Calculated properties

When orthorhombic Al6P5As in Pmm2, orthorhombic is calculated with PET-OMat-S (machine-learned potential), the volume is 21 Å3/atom.
We ran LDA (VWN) on tetragonal LuSH in P4/nmm, tetragonal (fixed LaSH cell) and found that its conduction-band effective mass is 0.43 mₑ.
When orthorhombic AlBAs2 in Pmma, orthorhombic is calculated with rev-vdW-DF2, the density is 3.610 g/cm³, the mean nearest-neighbor separation is 2.068 angstrom, the a-axis length is 7.103 angstrom, the lattice parameter b is 3.655 angstrom, the cell length c is 6.649 angstrom and the mean first-shell distance at the As site is 2.016 angstrom.
We ran MACE-MPA-0 (machine-learned potential) on tetragonal Ni2InAl in P4/mmm, tetragonal and found that its lowest zone-centre optic mode frequency (negative when imaginary) is 71.32 cm⁻¹.
When trigonal Ti2VS2Se4 in P3m1, trigonal (under uniaxial strain of +0.75% in the [1-100] direction) is calculated with LDA, the magnetization M is 0.1 μB/atom.
We ran PBE+D3(BJ) on HfZr2TaSe8 in P2/m and found that its minimum first-shell distance around Se is 2.613 angstrom and its maximum distance from Se to its first-shell neighbors is 2.677 angstrom.
We ran PBE on orthorhombic Ti5Nb in Pmm2, orthorhombic ((001) plane strained biaxially by -2%) and found that its N(E) within ~0.2 eV of EF is 1.190 states/eV per atom, its strain energy Es is 9.675 meV per atom and its avg. in-plane stress (+ = tension) is -4.656 GPa.
We ran PBE on monoclinic Ba4GaTaO8 in C2/m, monoclinic (under uniaxial strain of +2.4% in the [100] direction) and found that its a-axis length is 14.39 angstrom, its lattice parameter b is 4.071 angstrom, its cell length c is 8.261 angstrom, its density is 6.679 g/cm³, its mean nearest-neighbor separation is 2.240 angstrom and its minimum first-shell distance around Ba is 2.762 angstrom.